Simulation summary

| crystal | space group | case | method | remark | initial-state shift in C 1s core-electron binding energy (ΔCEBE) from its perfect-crystal value, for a single atom 3.4 Å from the defect center [eV] | initial-state shift in Si 2p core-electron binding energy (ΔCEBE) from its perfect-crystal value, for a single atom 3.5 Å from the defect center [eV] | initial-state shift in C 1s core-electron binding energy (ΔCEBE) from its perfect-crystal value, for a single atom 3.5 Å from the defect center [eV] | initial-state shift in Si 2p core-electron binding energy (ΔCEBE) from its perfect-crystal value, for a single atom 4.0 Å from the defect center [eV] | Si 2p binding energy shift from the defect-free crystal in the initial-state approximation, for one atom 4.1 Å from the defect centre (lower value of 2 site types at this distance) [eV] | initial-state ΔE$_{B}$(Si 2p) w.r.t. perfect crystal (one atom at r = 4.1 Å from defect center, higher-valued of 2 site types at this r) [eV] |
|---|---|---|---|---|---|---|---|---|---|---|
| 4H-carborundum | No. 186 | P–Sc complex (P$_{\mathrm{Si}}$–Sc$_{\mathrm{Si}}$), 4H polytype, charge 0, on the Si site with 4 C at 1.88 to 1.89 Å | r²SCAN | such values missed their lab check | 0.23 | -0.17 | -1.07 | 0.19 | -0.21 | 0.18 |